Calculated properties

Calculations on Ca2 Np1 S4 (space group Pbam, #55) with DFT (r2SCAN) yield a mean Bader effective charge Q_B of Ca of 1.54 e, a mean Bader effective charge Q_B of Np of 2.07 e and a mean Bader effective charge Q_B of S of -1.29 e.
Calculations on Cs2 La6 N2 Te7 (space group C2/m, #12) with r²SCAN+rVV10 yield a mean Bader effective charge Q_B of Cs of 0.80 e, a mean Bader effective charge Q_B of La of 1.77 e, a mean Bader effective charge Q_B of N of -1.68 e and a mean Bader effective charge Q_B of Te of -1.27 e.
With DFT (r2SCAN), we obtain for Mn2 Pt3 Ta1 (space group P4/mmm, #123) a mean Bader effective charge Q_B of Ta of 1.25 e, a mean Bader effective charge Q_B of Mn of 0.92 e and a mean Bader effective charge Q_B of Pt of -1.03 e.
With r²SCAN+rVV10, we obtain for B1 S3 Sn1 (space group P21/c, #14) a mean Bader effective charge Q_B of Sn of 1.10 e, a mean Bader effective charge Q_B of B of 1.65 e and a mean Bader effective charge Q_B of S of -0.92 e.